Compound & Method & Free energy of grain boundary segregation [eV] & Minimum segregation energy [eV] & ΔV per solute atom [Å3] \\
\hline
Cu alloyed with Ta (T = 550 K) & r²SCAN & -0.596 & -0.716 & 7.86 \\
Cu alloyed with Sn (T = 550 K) & r²SCAN & -0.613 & -1.01 & 10.6 \\
Cu alloyed with Cd (T = 550 K) & r²SCAN & -0.513 & -0.812 & 8.48 \\
K in Cu at 500 K & r²SCAN & -1.82 & -1.99 & 16.7 \\
Ni alloyed with Co (T = 600 K) & r²SCAN & -0.075 & -0.047 & 0.171 \\
Cu alloyed with Hg (T = 900 K) & r²SCAN & -0.485 & -0.887 & 9.76 \\
Cu alloyed with Cr (T = 600 K) & r²SCAN & -0.309 & -0.399 & 3.88 \\
Cu alloyed with Au (T = 550 K) & r²SCAN & -0.324 & -0.631 & 7.04 \\
Ni alloyed with Fe (T = 600 K) & r²SCAN & -0.107 & -0.100 & 1.21 \\
Cu alloyed with La (T = 600 K) & r²SCAN & -1.91 & -2.42 & 22.4 \\
Cu alloyed with Cl (T = 750 K) & r²SCAN & -1.06 & -1.34 & 8.57 \\
Cu alloyed with Na (T = 800 K) & r²SCAN & -0.741 & -0.889 & 7.10 \\